Calculated properties

unsupported 8-cation-layer Hf0.5Zr0.5O2 (112) slab cleaved from the tetragonal P42/nmc phase, Miller indices referred to a 3.6 × 3.6 × 5.2 Å cell, alternating Hf and Zr planes, 5 H2O adsorbed per 37 Å² cell on each surface by r2SCAN+rVV10 (remark: not checked against measurements; it may have no barrier to the lower form; some molecules are loosely bound and turn easily; sensitive to the arrangement of H; only metastable) => spacing between cation layers 7 and 8 (counted from the face with the higher vacuum level) 1.782 Å